First-principles data

We ran r²SCAN+rVV10 on SnSe3 [P1] and found that its ρ_calc is 5.57 g cm⁻³, its formation energy with respect to competing phases is 18 meV atom⁻¹, its cohesive energy is 3.21 eV per atom and its DOS(E_F) is 0.05 per eV per atom.

We ran r²SCAN+rVV10 on LiGeTe2 [P2/m] and found that its ρ_calc is 4.95 g cm⁻³, its formation energy with respect to competing phases is 9 meV atom⁻¹, its cohesive energy is 3.15 eV per atom and its DOS(E_F) is 0.05 per eV per atom. Measurements on LiGeTe2 (triclinic) find a density of 4.9 g/cm³ (X-ray density).

We ran r2SCAN meta-GGA on Mn2Ni2SiAs [Pmc21] and found that its ρ_calc is 7.08 g cm⁻³, its formation energy with respect to competing phases is 41 meV atom⁻¹, its cohesive energy is 4.34 eV per atom and its DOS(E_F) is 0.25 per eV per atom.

We ran r2SCAN meta-GGA on Zn3InN3 [I4/mmm] and found that its ρ_calc is 6.81 g cm⁻³, its formation energy with respect to competing phases is 236 meV atom⁻¹, its cohesive energy is 2.84 eV per atom and its DOS(E_F) is 0.06 per eV per atom.

When Fr3NaPt2Sb4 [Amm2] is calculated with r²SCAN+rVV10, the ρ_calc is 6.96 g cm⁻³.

We ran r²SCAN+U on Fe21Al9O40 [C2] and found that its ρ_calc is 4.78 g cm⁻³ and its formation energy with respect to competing phases is 30 meV atom⁻¹.

When Heusler Ru2TiSn [Fm-3m] is calculated with r2SCAN meta-GGA, the ρ_calc is 10.02 g cm⁻³ and the cohesive energy is 5.78 eV per atom.

When HfTiF6 [Fm-3m] is calculated with r²SCAN+U, the ρ_calc is 4.03 g cm⁻³ and the formation energy with respect to competing phases is 33 meV atom⁻¹.

When Pb2HfReO6 [C2/m] is calculated with r2SCAN meta-GGA, the ρ_calc is 10.87 g cm⁻³, the formation energy with respect to competing phases is 67 meV atom⁻¹ and the cohesive energy is 5.73 eV per atom.

When Rb3SmSb2 [Pccm] is calculated with r²SCAN+rVV10, the ρ_calc is 3.86 g cm⁻³ and the formation energy with respect to competing phases is 41 meV atom⁻¹.

When MnFe2Pt [P4/mmm] is calculated with r2SCAN meta-GGA, the ρ_calc is 10.91 g cm⁻³, the formation energy with respect to competing phases is 165 meV atom⁻¹, the cohesive energy is 4.77 eV per atom and the DOS(E_F) is 0.59 per eV per atom.

We ran r²SCAN+U on CrVO4-type VPO4 [Cmcm] and found that its ρ_calc is 3.75 g cm⁻³ and its formation energy with respect to competing phases is -46 meV atom⁻¹.

We ran r2SCAN meta-GGA on HfNb2S [P4/nmm] and found that its ρ_calc is 8.96 g cm⁻³, its cohesive energy is 6.32 eV per atom and its DOS(E_F) is 0.72 per eV per atom.

When NdMo2O7 [Pnma] is calculated with r2SCAN meta-GGA, the ρ_calc is 5.83 g cm⁻³, the formation energy with respect to competing phases is 86 meV atom⁻¹ and the DOS(E_F) is 0.13 per eV per atom.

We ran r2SCAN meta-GGA on Cr5Te6 [P-31m] and found that its ρ_calc is 6.30 g cm⁻³, its formation energy with respect to competing phases is 11 meV atom⁻¹, its cohesive energy is 3.25 eV per atom and its DOS(E_F) is 0.33 per eV per atom.

We ran r²SCAN+U on Co4AsO7 [F-43m] and found that its ρ_calc is 4.91 g cm⁻³, its formation energy with respect to competing phases is 251 meV atom⁻¹ and its DOS(E_F) is 0.23 per eV per atom.